Computed values

peroxyacetic acid oxidation of the Si-Si bond in Si(OH)3-Si(SiH3)(GeH3)2, a cluster model of SiGe, in water, 3 further explicit waters, etchant at 1 mol/L, multistep oxidation / PBE0-D3(BJ)/SMD//B3LYP-D4 (remark: this method missed its lab check; the change with temperature is unreliable) / decadic logarithm of the Eyring–Polanyi rate per bond in s⁻¹ at 80 °C with etchant at 1 mol dm⁻³: 0.0
oxidation of the silicon model compound Si(SiH3)(OH)2–H at the Si–H bond with AcOOH in water, 3 further explicit waters, etchant at 1 mol/L, multistep oxidation / LC-ωPBE-D3(BJ)/SMD//B3LYP-D4 (remark: this method missed its lab check; the change with temperature is unreliable) / decadic logarithm of the Eyring–Polanyi rate per bond in s⁻¹ at 80 °C with etchant at 1 mol dm⁻³: -6.1
the aqueous cleavage of the B-O bond of B(OH)2-OPO(OH)2 (a cluster model of borophosphosilicate glass) by H3PO4, 3 further explicit waters, etchant at 1 mol/L, associative path / LC-ωPBE-D3(BJ)/SMD//B3LYP-D4 (remark: this method missed its lab check; the change with temperature is unreliable; a lower path may exist) / decadic logarithm of the Eyring–Polanyi rate per bond in s⁻¹ at 80 °C with etchant at 1 mol dm⁻³: 8.8 / decadic logarithm of the Eyring–Polanyi rate per bond in s⁻¹ at 160 °C with etchant at 1 mol dm⁻³: 7.5
F⁻-induced Ge–O bond scission in the GeO2 model cluster Ge(OH)3-OGe(OH)3 in water, 6 further explicit waters, etchant at 1 mol/L, associative path / LC-ωPBE-D3(BJ)/SMD//B3LYP-D4 (remark: this method missed its lab check; the change with temperature is unreliable) / decadic logarithm of the Eyring–Polanyi rate per bond in s⁻¹ at 80 °C with etchant at 1 mol dm⁻³: 4.7
the aqueous cleavage of the In-O bond of In(OH)F(H2O)-OIn(OH)2(H2O) (a cluster model of In2O3) by acid hydrolysis with H3O⁺, 3 further explicit waters, etchant at 1 mol/L, hydrolysis / ωB97M-V/C-PCM//B3LYP-D4 (remark: this method missed its lab check; the change with temperature is unreliable; the metal has fewer neighbors than in many solids, so may react far more easily than its film; the metal may hold too few waters; ωB97M-V's barriers on metals are below measured ones; forms with a further bridge, which can be much lower, were left out) / decadic logarithm of the Eyring–Polanyi rate per bond in s⁻¹ at 80 °C with etchant at 1 mol dm⁻³: 6.2 / decadic logarithm of the Eyring–Polanyi rate per bond in s⁻¹ at 160 °C with etchant at 1 mol dm⁻³: 7.3
Si-N bond scission by aqueous H3PO4 in Si(NHSiH3)2(NH2)-NH2 (a model cluster for Si3N4), 3 further explicit waters, etchant at 1 mol/L, associative path / ωB97M-V/C-PCM//B3LYP-D4 (remark: this method missed its lab check; the change with temperature is unreliable; rough, as its top isn't a saddle; ωB97M-V's Si-N barriers are far below those from measured etch rates) / decadic logarithm of the Eyring–Polanyi rate per bond in s⁻¹ at 80 °C with etchant at 1 mol dm⁻³: 8.8 / decadic logarithm of the Eyring–Polanyi rate per bond in s⁻¹ at 160 °C with etchant at 1 mol dm⁻³: 7.4
the aqueous cleavage of the Si-O bond of Si(OSiH3)3-OH (a cluster model of SiO2) by water (helped by acetic acid), 3 further explicit waters, etchant at 1 mol/L, associative path / PBE0-D3(BJ)/SMD//B3LYP-D4 (remark: this method missed its lab check; the change with temperature is unreliable) / decadic logarithm of the Eyring–Polanyi rate per bond in s⁻¹ at 80 °C with etchant at 1 mol dm⁻³: 1.4
the aqueous cleavage of the Si-Si bond of SiH(OH)-Si on an edge of a ten-atom cage cut from silicon and capped with H, as on a (100) face (a cluster model of silicon) by NH2O⁻, 3 further explicit waters, etchant at 1 mol/L, associative path / LC-ωPBE-D3(BJ)/SMD//B3LYP-D4 (remark: this method missed its lab check; the change with temperature is unreliable) / decadic logarithm of the Eyring–Polanyi rate per bond in s⁻¹ at 80 °C with etchant at 1 mol dm⁻³: 6.6
aqueous cleavage of the Si-Sb bond of SiH2(OH)-SbH2 (a cluster model of antimony-doped silicon) by HF2⁻ with NH4⁺, 3 further explicit waters, etchant at 1 mol/L, its parts already together, associative path / PBE0-D3(BJ)/SMD//B3LYP-D4 (remark: this method missed its lab check; the change with temperature is unreliable) / log10 k (Eyring, per bond, k in s⁻¹, 80 °C, 1 M preassociated etchant): 4.0
Sn-N bond breaking by aqueous HF etchant on surface-oxidized Sn nitride (surface cluster model Sn(OH)3-NHSn(OH)3), 3 further explicit waters, etchant at 1 mol/L, a path on which the metal first binds the new group / r2SCAN-D4/SMD//B3LYP-D4 (remark: this method missed its lab check; the change with temperature is unreliable; the metal has fewer neighbors than in many solids, so may react far more easily than its film; the metal may hold too few waters; ωB97M-V's barriers on metals are below measured ones; forms with a further bridge, which can be much lower, were left out) / decadic logarithm of the Eyring–Polanyi rate per bond in s⁻¹ at 80 °C with etchant at 1 mol dm⁻³: 2.2
aqueous oxidation of the Si-B bond of SiH2(OH)-BH3⁻ (a cluster model of boron-doped silicon) by peracetic acid with HF, 3 further explicit waters, etchant at 1 mol/L, its parts already together, one-step oxidation / ωB97M-V/C-PCM//B3LYP-D4 (remark: this method missed its lab check; the change with temperature is unreliable; another of the molecules may react from a side branch more easily) / log10 k (Eyring, per bond, k in s⁻¹, 80 °C, 1 M preassociated etchant): -2.5
aqueous oxidation of the Si-Si bond of Si(OH)-Si at a corner of a ten-atom cage cut from silicon and capped with H, as on a (111) face (a cluster model of silicon) by peracetic acid with HF, 3 further explicit waters, etchant at 1 mol/L, its parts already together, multistep oxidation / LC-ωPBE-D3(BJ)/SMD//B3LYP-D4 (remark: this method missed its lab check; the change with temperature is unreliable) / log10 k (Eyring, per bond, k in s⁻¹, 80 °C, 1 M preassociated etchant): -4.6